Calculated properties

PbHg2ZnTe4 [R3m] by WC => average electron effective mass 0.12 m0
NiCu10Al3 [P3m1], at 4 GPa by PBEsol (remark: doubtful) => density of states within about 0.4 eV of the Fermi energy 0.401 states/eV per atom